Simulation summary

We ran r²SCAN on Zr₄C₃P [No. 166] and found that its enthalpy of formation is -1.1 eV atom⁻¹.
When IrGa₂Sn [No. 63] is calculated with r²SCAN, the enthalpy of formation is -0.3 eV atom⁻¹.
We ran r²SCAN on ZrPdAs [Pmmn] and found that its enthalpy of formation is -1.0 eV atom⁻¹.
When Pd₈SbP₂ [No. 12] is calculated with r²SCAN, the enthalpy of formation is -0.5 eV atom⁻¹.